- Ca2Pd3Zn in R-3m, #166, V_Ca (q = 0) center, cell size N_atoms = 24: PBEsol DOS near E_F (about ±0.4 eV) 0.356 states/eV per atom
- UNCl in P4/nmm, #129: PBEsol+U (remark: doubtful) DOS near E_F (about ±0.4 eV) 0.016 states/eV per atom, spin polarization near the Fermi level 100 %
- ordered SrMg0.5Zn0.5 in R3m, #160, Sn_Mg center, 1/7 substitution: PBEsol DOS near E_F (about ±0.4 eV) 0.910 states/eV per atom
- Mg9LaRh3 in P-1, #2, V_Mg (q = 0) center (next to 1 La, 6 Mg and 3 Rh), cell size N_atoms = 26: PBEsol DOS near E_F (about ±0.4 eV) 0.532 states/eV per atom
- Fe7Ni in P4/mmm, Co substituting for Ni, 1 in 4: PBEsol (remark: doubtful) DOS near E_F (about ±0.4 eV) 1.363 states/eV per atom, spin polarization near the Fermi level 8.72 %, M_tot per cell 25.72 Bohr magnetons, largest atomic spin magnetic moment 1.719 Bohr magnetons
- Sr2MnFeO6 in P4/mmm, #123, V_O (q = 0) center (next to 1 Fe and 1 Mn), cell size N_atoms = 40: PBEsol DOS near E_F (about ±0.4 eV) 0.277 states/eV per atom, spin polarization near the Fermi level -1.75 %, M_tot per cell 26.92 Bohr magnetons, largest atomic spin magnetic moment 2.879 Bohr magnetons
- ordered Hf0.5Zr1.5Ni3 in Cm, #8: PBEsol DOS near E_F (about ±0.4 eV) 0.980 states/eV per atom, Zr2Ni3–Hf2Ni3 mixing energy (Cmce endmembers as reference) 0.210 meV atom⁻¹
- W5Si3 in C2/c, #15, Hf_W center (15-fold site), 1/20 substitution: MS-B86bl DOS near E_F (about ±0.4 eV) 0.510 states/eV per atom
- Pd2Ge in P31m, #157, Ni_Ge center (site 1 of 2), 1/9 substitution: r2SCAN+rVV10 DOS near E_F (about ±0.4 eV) 0.361 states/eV per atom, spin polarization near the Fermi level -11.87 %, M_tot per cell 1.722 Bohr magnetons, largest atomic spin magnetic moment 1.219 Bohr magnetons
- Ti2Ru4PtAl3 in Cm, #8: HSE06 DOS near E_F (about ±0.4 eV) 0.270 states/eV per atom
- YAu4Ag2 in I4/mmm, #139: PBEsol DOS near E_F (about ±0.4 eV) 0.470 states/eV per atom
- ZnCdW2Se8 in P2: LDA DOS near E_F (about ±0.4 eV) 0.435 states/eV per atom
- Y4Au3Al in Pmm2, #25: HSE06 DOS near E_F (about ±0.4 eV) 0.637 states/eV per atom
- Zr3InB in Pm-3m, #221, V_B (q = 0) center, cell size N_atoms = 35: r2SCAN+SOC DOS near E_F (about ±0.4 eV) 0.665 states/eV per atom
- Y3Cu2Pd2Ga4 in Cm: PBEsol DOS near E_F (about ±0.4 eV) 0.591 states/eV per atom, Y3Pd4Ga4–Y3Cu4Ga4 mixing energy (Immm endmembers as reference) -0.882 meV atom⁻¹
- Ag2Te2Se in P-1, S substituting for Te, 1 in 14: PBEsol DOS near E_F (about ±0.4 eV) 0.498 states/eV per atom